* the Al adatom on Al-terminated CsCl-type NiAl(111), ideal cut, lowest-energy termination: r²SCAN + transition-state theory with r²SCAN vibrations (remark: this method missed its lab check on pure metals' adatoms; this ideal face wouldn't be stable in equilibrium) log10 of the defect's own diffusion coefficient in cm²/s at 300 °C -8.7, log10 of the surface mass-transport diffusivity δD in cm³/s at 100 °C (stoichiometric crystal) -25.5, log10 of the surface mass-transport diffusivity δD in cm³/s at 300 °C (stoichiometric crystal) -19.7, log10 of the surface mass-transport diffusivity δD in cm³/s at 400 °C (stoichiometric crystal) -18.2
* the Si vacancy on Si-terminated C49 HfSi2(021), ideal cut: PBEsol + transition-state theory with r²SCAN vibrations (remark: the same calculation in r2SCAN missed its lab check on pure metals' adatoms; another, rearranged cut of this plane is lower; this ideal face wouldn't be stable in equilibrium) log10 of the defect's own diffusion coefficient in cm²/s at 300 °C (across [100]) -16.5, log10 of the surface mass-transport diffusivity δD in cm³/s at 100 °C (across [100], stoichiometric crystal) -41.3, log10 of the surface mass-transport diffusivity δD in cm³/s at 300 °C (across [100], stoichiometric crystal) -30.2, log10 of the surface mass-transport diffusivity δD in cm³/s at 400 °C (across [100], stoichiometric crystal) -27.1
* the Al vacancy on Al/Mo-terminated A15 Mo3Al(100), ideal cut, lowest-energy termination: r²SCAN + transition-state theory with r²SCAN vibrations (remark: this method missed its lab check on pure metals' adatoms; a lower path may exist; may include the magnetism of the slab's underside; uses lower magnetic states in which it wasn't relaxed; this ideal face wouldn't be stable in equilibrium) log10 of the defect's own diffusion coefficient in cm²/s at 300 °C (along the slower of two perpendicular surface axes) -31.9, log10 of the surface mass-transport diffusivity δD in cm³/s at 100 °C (along the slower of two perpendicular surface axes, stoichiometric crystal) -87.6, log10 of the surface mass-transport diffusivity δD in cm³/s at 300 °C (along the slower of two perpendicular surface axes, stoichiometric crystal) -59.6, log10 of the surface mass-transport diffusivity δD in cm³/s at 400 °C (along the slower of two perpendicular surface axes, stoichiometric crystal) -51.8
* missing aluminum atom on the L12 Al3Sc(211) surface terminated by both aluminum and scandium, without reconstruction, thermodynamically most stable termination: r²SCAN + transition-state theory with r²SCAN vibrations (remark: this method missed its lab check on pure metals' adatoms; a lower path may exist; uses lower magnetic states in which it wasn't relaxed) log10 of the defect's own diffusion coefficient in cm²/s at 300 °C (across [01-1]) -21.0, log10 of the surface mass-transport diffusivity δD in cm³/s at 100 °C (across [01-1], stoichiometric crystal) -50.2, log10 of the surface mass-transport diffusivity δD in cm³/s at 300 °C (across [01-1], stoichiometric crystal) -35.5, log10 of the surface mass-transport diffusivity δD in cm³/s at 400 °C (across [01-1], stoichiometric crystal) -31.4
* Pd2Si (P-62m, No. 189), palladium self-interstitial (Pd_i): RPBE + transition-state theory with r²SCAN vibrations (remark: the same calculation in r2SCAN missed its lab check on diffusion in compounds; the vibrations may not be converged with the k-points; the crystal distorts easily, so it may depend on the cell; may be far off, as the crystal is nearly unstable) log10 of the defect's own diffusion coefficient in cm²/s at 300 °C (in the basal plane) -4.6
* vacancy left by removing one Ti atom from the Si/Ti-terminated (001) surface of FeB-type TiSi, without reconstruction, thermodynamically most stable termination: PBEsol + transition-state theory with r²SCAN vibrations (remark: the same calculation in r2SCAN missed its lab check on pure metals' adatoms; a lower path may exist; this ideal face wouldn't be stable in equilibrium) log10 of the defect's own diffusion coefficient in cm²/s at 300 °C (across [010]) -23.9, log10 of the surface mass-transport diffusivity δD in cm³/s at 100 °C (across [010], stoichiometric crystal) -55.6, log10 of the surface mass-transport diffusivity δD in cm³/s at 300 °C (across [010], stoichiometric crystal) -38.5, log10 of the surface mass-transport diffusivity δD in cm³/s at 400 °C (across [010], stoichiometric crystal) -33.7
* Al adatom on the Al-terminated D0_22 Al3Nb(001) surface, without reconstruction, thermodynamically most stable termination: r²SCAN + transition-state theory with r²SCAN vibrations (remark: this method missed its lab check on pure metals' adatoms; this ideal face wouldn't be stable in equilibrium) log10 of the defect's own diffusion coefficient in cm²/s at 300 °C -9.0
* vacancy V_Ti on Si-terminated TiSi2(111) (Strukturbericht C54), ideal cut, with a the shortest axis and c the longest: RPBE + transition-state theory with r²SCAN vibrations (remark: the same calculation in r2SCAN missed its lab check on pure metals' adatoms; a lower path may exist; another, rearranged cut of this plane is lower) log10 of the defect's own diffusion coefficient in cm²/s at 300 °C (across [-110]) -25.7, log10 of the surface mass-transport diffusivity δD in cm³/s at 100 °C (across [-110], stoichiometric crystal) -58.9, log10 of the surface mass-transport diffusivity δD in cm³/s at 300 °C (across [-110], stoichiometric crystal) -41.3, log10 of the surface mass-transport diffusivity δD in cm³/s at 400 °C (across [-110], stoichiometric crystal) -36.5
* Ni adatom on Ni/Si-terminated δ-Ni2Si(001), without reconstruction, thermodynamically most stable termination: RPBE + transition-state theory with r²SCAN vibrations (remark: the same calculation in r2SCAN missed its lab check on pure metals' adatoms; this ideal face wouldn't be stable in equilibrium) log10 of the defect's own diffusion coefficient in cm²/s at 300 °C (along [010]) -6.9
* vacancy on the Si sublattice at the Y-terminated (010) surface of CrB-type YSi, without reconstruction, thermodynamically most stable termination: r²SCAN + transition-state theory with r²SCAN vibrations (remark: this method missed its lab check on pure metals' adatoms; uses lower magnetic states in which it wasn't relaxed; this ideal face wouldn't be stable in equilibrium) log10 of the defect's own diffusion coefficient in cm²/s at 300 °C (along [001]) -24.4, log10 of the surface mass-transport diffusivity δD in cm³/s at 100 °C (along [001], stoichiometric crystal) -66.3, log10 of the surface mass-transport diffusivity δD in cm³/s at 300 °C (along [001], stoichiometric crystal) -46.0, log10 of the surface mass-transport diffusivity δD in cm³/s at 400 °C (along [001], stoichiometric crystal) -40.4
* the Sc adatom on Al/Sc-terminated C15 Al2Sc(110), ideal cut, lowest-energy termination: r²SCAN + transition-state theory with an assumed prefactor (remark: this method missed its lab check on pure metals' adatoms; its lowest form is Sc on Al's site plus Al adatom; no saddle was resolved above the path's highest minimum; the saddle point is unconfirmed; uses lower magnetic states in which it wasn't relaxed; this ideal face wouldn't be stable in equilibrium) log10 of the defect's own diffusion coefficient in cm²/s at 300 °C (along [-110]) -17.5, log10 of the surface mass-transport diffusivity δD in cm³/s at 100 °C (along [-110], stoichiometric crystal) -41.3, log10 of the surface mass-transport diffusivity δD in cm³/s at 300 °C (along [-110], stoichiometric crystal) -30.0, log10 of the surface mass-transport diffusivity δD in cm³/s at 400 °C (along [-110], stoichiometric crystal) -26.9
* AlCu3 (Pmmn, No. 59), copper-on-aluminum-site plus aluminum monovacancy pair, in the setting with a < b: RPBE + transition-state theory with r²SCAN vibrations (remark: the same calculation in r2SCAN missed its lab check on diffusion in compounds; its lowest form is Cu vacancy plus 2 × Cu on Al's site; a lower path may exist) log10 of the defect's own diffusion coefficient in cm²/s at 300 °C (along c) -10.3
* Hf adatom on the Al/Hf-terminated (001) surface of CrB-type HfAl, unreconstructed surface: RPBE + transition-state theory with r²SCAN vibrations (remark: the same calculation in r2SCAN missed its lab check on pure metals' adatoms; its lowest form is Hf on Al's site plus Al adatom; a lower path may exist; uses lower magnetic states in which it wasn't relaxed; this ideal face wouldn't be stable in equilibrium) log10 of the defect's own diffusion coefficient in cm²/s at 300 °C (across [100]) -19.9
* the La adatom on Si-terminated ThSi2-type LaSi2(101), ideal cut: r²SCAN + transition-state theory with r²SCAN vibrations (remark: this method missed its lab check on pure metals' adatoms; its lowest form is Si vacancy plus Si adatom plus La adatom; a lower path may exist; a lower form of the defect may exist; another, rearranged cut of this plane is lower; this ideal face wouldn't be stable in equilibrium) log10 of the defect's own diffusion coefficient in cm²/s at 300 °C (along [010]) -18.7
* Al3Ni5 (Cmmm, No. 65), nickel-on-aluminum-site plus aluminum monovacancy pair, in the setting with a < b: RPBE + transition-state theory with r²SCAN vibrations (remark: the same calculation in r2SCAN missed its lab check on diffusion in compounds; a lower path may exist; a lower form of the defect may exist) log10 of the defect's own diffusion coefficient in cm²/s at 300 °C (along a) -17.6
* Si vacancy on the Si/Zr-terminated (001) surface of C49 ZrSi2, unreconstructed surface: RPBE + transition-state theory with r²SCAN vibrations (remark: the same calculation in r2SCAN missed its lab check on pure metals' adatoms; a lower path may exist; this ideal face wouldn't be stable in equilibrium) log10 of the defect's own diffusion coefficient in cm²/s at 300 °C (across [100]) -20.9, log10 of the surface mass-transport diffusivity δD in cm³/s at 100 °C (across [100], stoichiometric crystal) -51.2, log10 of the surface mass-transport diffusivity δD in cm³/s at 300 °C (across [100], stoichiometric crystal) -36.4, log10 of the surface mass-transport diffusivity δD in cm³/s at 400 °C (across [100], stoichiometric crystal) -32.2
* Al2Cu (I4/mcm, No. 140), Cu–Al vacancy pair: PBEsol + transition-state theory with r²SCAN vibrations (remark: the same calculation in r2SCAN missed its lab check on diffusion in compounds) log10 of the defect's own diffusion coefficient in cm²/s at 300 °C (along c) -6.4
* Al3Lu (Pm-3m), Al-Lu divacancy: RPBE + transition-state theory with r²SCAN vibrations (remark: the same calculation in r2SCAN missed its lab check on diffusion in compounds; a lower path may exist) log10 of the defect's own diffusion coefficient in cm²/s at 300 °C -16.4
* RhSi (Pnma, No. 62), silicon-on-rhodium-site plus rhodium monovacancy pair: r²SCAN + transition-state theory with r²SCAN vibrations (remark: this method missed its lab check on diffusion in compounds; a lower path may exist) log10 of the defect's own diffusion coefficient in cm²/s at 300 °C (along a) -26.0
* AlAu (P2_1/m, No. 11), Au–Al vacancy pair, β = 92°: RPBE + transition-state theory with r²SCAN vibrations (remark: the same calculation in r2SCAN missed its lab check on diffusion in compounds; a lower path may exist) log10 of the defect's own diffusion coefficient in cm²/s at 300 °C (along b) -5.1
* Ru2Al3 (I4/mmm), interstitial Al: PBEsol + transition-state theory with r²SCAN vibrations (remark: the same calculation in r2SCAN missed its lab check on diffusion in compounds; a lower path may exist; uses lower magnetic states in which it wasn't relaxed) log10 of the defect's own diffusion coefficient in cm²/s at 300 °C (along c) -17.8
* W5Si3 (I4/mcm, No. 140), silicon-on-tungsten-site plus tungsten monovacancy pair: PBEsol + transition-state theory with r²SCAN vibrations (remark: the same calculation in r2SCAN missed its lab check on diffusion in compounds; a lower path may exist) log10 of the defect's own diffusion coefficient in cm²/s at 300 °C (in the basal plane) -34.4
* Al adatom on Al-terminated D023 Al3Zr(112), without reconstruction, thermodynamically most stable termination: PBEsol + transition-state theory with r²SCAN vibrations (remark: the same calculation in r2SCAN missed its lab check on pure metals' adatoms) log10 of the defect's own diffusion coefficient in cm²/s at 300 °C (across [-110]) -10.6, log10 of the surface mass-transport diffusivity δD in cm³/s at 100 °C (across [-110], stoichiometric crystal) -31.8, log10 of the surface mass-transport diffusivity δD in cm³/s at 300 °C (across [-110], stoichiometric crystal) -23.7, log10 of the surface mass-transport diffusivity δD in cm³/s at 400 °C (across [-110], stoichiometric crystal) -21.5
* Al3Zr4 (P6/mmm, No. 191), zirconium self-interstitial (Zr_i): r²SCAN + transition-state theory with r²SCAN vibrations (remark: this method missed its lab check on diffusion in compounds; its lowest form is Zr on Al's site plus Al interstitial; a lower path may exist) log10 of the defect's own diffusion coefficient in cm²/s at 300 °C (along c) -8.9
* Hf2Si (I4/mcm, No. 140), hafnium self-interstitial (Hf_i): RPBE + transition-state theory with r²SCAN vibrations (remark: the same calculation in r2SCAN missed its lab check on diffusion in compounds; a lower path may exist) log10 of the defect's own diffusion coefficient in cm²/s at 300 °C (along c) -9.0
* Ru2Si (Pnma), Si vacancy: PBEsol + transition-state theory with r²SCAN vibrations (remark: the same calculation in r2SCAN missed its lab check on diffusion in compounds; its lowest form is Ru vacancy plus Ru on Si's site) log10 of the defect's own diffusion coefficient in cm²/s at 300 °C (along b) -18.2
* VSi2 (P6222), interstitial Si: PBEsol + transition-state theory with r²SCAN vibrations (remark: the same calculation in r2SCAN missed its lab check on diffusion in compounds) log10 of the defect's own diffusion coefficient in cm²/s at 300 °C (along c) -8.3
* TiAl2 (Cmmm, No. 65), titanium-on-aluminum-site plus aluminum monovacancy pair, in the setting with a < b: RPBE + transition-state theory with r²SCAN vibrations (remark: the same calculation in r2SCAN missed its lab check on diffusion in compounds; uses lower magnetic states in which it wasn't relaxed) log10 of the defect's own diffusion coefficient in cm²/s at 300 °C (along c) -13.3
* Al3Cu2 (P-3m1, No. 164), copper vacancy defect (Vac_Cu): PBEsol + transition-state theory with r²SCAN vibrations (remark: the same calculation in r2SCAN missed its lab check on diffusion in compounds; a lower path may exist) log10 of the defect's own diffusion coefficient in cm²/s at 300 °C (along c) -15.5
* Al-site vacancy at the Al-terminated surface of the CsCl-type RhAl(111) slab, without reconstruction, thermodynamically most stable termination: PBEsol + transition-state theory with r²SCAN vibrations (remark: the same calculation in r2SCAN missed its lab check on pure metals' adatoms; this ideal face wouldn't be stable in equilibrium) log10 of the defect's own diffusion coefficient in cm²/s at 300 °C -14.3, log10 of the surface mass-transport diffusivity δD in cm³/s at 100 °C (stoichiometric crystal) -38.8, log10 of the surface mass-transport diffusivity δD in cm³/s at 300 °C (stoichiometric crystal) -28.6, log10 of the surface mass-transport diffusivity δD in cm³/s at 400 °C (stoichiometric crystal) -25.7
* Cu (Fm-3m, No. 225), lattice vacancy (Vac_Cu): PBEsol + transition-state theory with r²SCAN vibrations (remark: the same calculation in r2SCAN missed its lab check on diffusion in compounds, but not in pure metals) log10 of the defect's own diffusion coefficient in cm²/s at 300 °C -8.9
* WAl5 (P6_322, No. 182), aluminum vacancy defect (Vac_Al): RPBE + transition-state theory with r²SCAN vibrations (remark: the same calculation in r2SCAN missed its lab check on diffusion in compounds) log10 of the defect's own diffusion coefficient in cm²/s at 300 °C (along c) -8.1